First-principles data

## reaction of gaseous SiH(N(CH₃)₂)3 with BH₃ to give SiH₂(N(CH₃)₂)2 and BH₂N(CH₃)₂
PW6B95-D3(BJ)//ωB97X-D3(BJ) results
remark: not checked against measurements
activation enthalpy at 298 K relative to the separated reactants on the singlet surface: -51.3 kJ mol⁻¹

## rhodium (Fm3̄m, #225), unsupported (100) film with a thickness of 1.14 nm, made, slab of 6 atomic layers, ordered Cl adlayer (6.9 atoms/nm²) on the top surface
r2SCAN meta-GGA results
remark: magnetic here, unlike the bulk, perhaps spuriously; functionals differ widely on its moments
maximum magnetic moment per atomic site: 0.34 μ_B
lowest signed atom-resolved magnetic moment (positive along the largest moment): -0.06 μ_B
sum of local magnetic moments per 13-atom cell: 1.04 μ_B

## In-Ga-Zn oxide (amorphous, 5:1:3 metal atomic ratio), O atom (bonded to 1 In, 1 Ga and 1 Zn at 1.84 to 2.33 Å), undefected host, quenched structure no. 5
HSE06 on r2SCAN geometries results
remark: such values missed their lab check; a learned potential made the glass
electric quadrupole coupling constant C_Q of the O-17 nucleus: 4.09 MHz

## the gas-phase addition Mo((CH3)3CN)2Cl2 + HCl → Mo((CH3)3CNH)((CH3)3CN)Cl3
ωB97X-D3(BJ) results
entropy of activation at 298 K and 1 bar (singlet pathway, from separated reactants): -151.3 J/(mol K)
zero-point energy of the singlet transition state relative to the separated reactants: 0.1 kJ mol⁻¹